Computed values

crystal, system, method, remark, ⁴⁷Ti hyperfine matrix eigenvalue with the smallest absolute value [MHz], ⁴⁷Ti hyperfine matrix eigenvalue with the second-largest absolute value [MHz], largest-magnitude principal value of the ⁴⁷Ti hyperfine tensor [MHz], core-polarization contribution to the ⁴⁷Ti isotropic hyperfine coupling [MHz]
anatase (TiO2), "cobalt-for-titanium substitution (CoTi), charge +2, spin 3/2, about C1 symmetry, nucleus: Ti with 6 O at 1.86 to 2.32 Å, 3.13 Å from the atom with the most spin", HSE, "hardly checked against measurements for such a metal; a lower, rearranged state exists", 0.82, 1.03, 1.10, -0.25